BaCa4V5O15 (space group #1) by PBE+U → unit-cell edge length a 3.912 Å, unit-cell edge length b 3.955 Å, c lattice constant 19.29 Å
InBNSb (space group #160), uniaxial [11-20] strain of -0.75% by DFT-PBEsol → unit-cell edge length a 3.617 Å, c lattice constant 18.11 Å, density ρ 6.377 g/cm^3, average nearest-neighbor distance ⟨dNN⟩ 1.883 Å, min. N–1NN distance 1.515 Å, maximum distance from N to its first-shell neighbors 1.515 Å
ScGe2SbSe5 (space group #156) by rev-vdW-DF2 → unit-cell edge length a 3.961 Å, c lattice constant 15.98 Å, density ρ 5.406 g/cm^3, average nearest-neighbor distance ⟨dNN⟩ 2.745 Å, min. Ge–1NN distance 2.750 Å, maximum distance from Ge to its first-shell neighbors 2.899 Å
alpha-Al2O3 (space group R-3c), -1.2% biaxial strain in the (0001) plane by DFT-PBE → unit-cell edge length a 4.750 Å, c lattice constant 13.20 Å, density ρ 3.940 g/cm^3, average nearest-neighbor distance ⟨dNN⟩ 1.860 Å, min. O–1NN distance 1.860 Å, maximum distance from O to its first-shell neighbors 1.980 Å [expt.: unstrained Al2O3 (hexagonal, R-3c): density = 3970 kg/m³; unstrained Al2O3 (sapphire, R-3c): a = 4.758 Å]
ZnPb3 (space group #225) by DFT-PBE → unit-cell edge length a 7.722 Å, density ρ 9.910 g/cm^3, average nearest-neighbor distance ⟨dNN⟩ 3.344 Å
CoSe (space group #194), P = 2 GPa by DFT-PBEsol → unit-cell edge length a 3.536 Å, c lattice constant 5.084 Å, density ρ 8.320 g/cm^3, average nearest-neighbor distance ⟨dNN⟩ 2.405 Å, min. Se–1NN distance 2.405 Å, maximum distance from Se to its first-shell neighbors 2.405 Å [expt.: CoSe (NiAs type, P63/mmc) at ambient pressure: density = 7.65 g/cm³; CoSe (freboldite, P63/mmc) at ambient pressure: a = 3.61, c = 5.28 Å]
rock-salt KBr by DFT-r2SCAN → unit-cell edge length a 6.608 Å, density ρ 2.739 g/cm^3, average nearest-neighbor distance ⟨dNN⟩ 3.304 Å, min. Br–1NN distance 3.304 Å, maximum distance from Br to its first-shell neighbors 3.304 Å [expt.: a = 6.6 Å (NaCl type, 298 K), density = 2.7533 g/cm³ (single crystal, 300 K)]
Ga2AlB3N6 (space group Amm2), at 1.5 GPa by PBE+D3(BJ) → unit-cell edge length a 6.330 Å, unit-cell edge length b 2.771 Å, c lattice constant 15.17 Å, density ρ 3.532 g/cm^3, average nearest-neighbor distance ⟨dNN⟩ 1.565 Å, min. Al–1NN distance 1.702 Å
MgZn7O8 (space group #156) by DFT-PBE → unit-cell edge length a 3.290 Å, c lattice constant 21.13 Å, density ρ 5.114 g/cm^3, average nearest-neighbor distance ⟨dNN⟩ 2.001 Å
Ca3GeS (space group #74), uniaxial [010] strain of -3% by DFT-r2SCAN → unit-cell edge length a 7.302 Å, unit-cell edge length b 10.42 Å, c lattice constant 7.341 Å, density ρ 2.675 g/cm^3, average nearest-neighbor distance ⟨dNN⟩ 2.756 Å, min. Ca–1NN distance 2.701 Å
Nb2WMoS8 (space group #156) by PBE+D3(BJ) → unit-cell edge length a 3.223 Å, c lattice constant 23.97 Å, density ρ 5.561 g/cm^3, average nearest-neighbor distance ⟨dNN⟩ 2.433 Å
GeSi3O8 (space group #12), (100) in-plane biaxial strain of +0.5% by DFT-PBEsol → unit-cell edge length a 8.447 Å, unit-cell edge length b 5.501 Å, c lattice constant 4.277 Å, density ρ 4.761 g/cm^3, average nearest-neighbor distance ⟨dNN⟩ 1.785 Å, min. Ge–1NN distance 1.866 Å
InGaSSe, freestanding sheet by DFT-PBEsol → unit-cell edge length a 3.768 Å, average nearest-neighbor distance ⟨dNN⟩ 2.494 Å, distance between the outermost atomic planes 5.018 Å, min. Ga–1NN distance 2.395 Å, maximum distance from Ga to its first-shell neighbors 2.607 Å
Sr2ScMn3O7 (space group #47) by PBE+U → unit-cell edge length a 3.748 Å, unit-cell edge length b 3.977 Å, c lattice constant 11.64 Å
In3GaTeSe3 (space group #8) by PBE+D3(BJ) → unit-cell edge length a 16.88 Å, unit-cell edge length b 4.028 Å, c lattice constant 6.992 Å, density ρ 5.499 g/cm^3, average nearest-neighbor distance ⟨dNN⟩ 2.623 Å, cell angle beta (conventional cell) 98.47 deg
Au3Cu3Sn2 (space group #38) by DFT-PBEsol → unit-cell edge length a 4.401 Å, unit-cell edge length b 6.091 Å, c lattice constant 9.862 Å, density ρ 12.80 g/cm^3, average nearest-neighbor distance ⟨dNN⟩ 2.661 Å, min. Sn–1NN distance 2.719 Å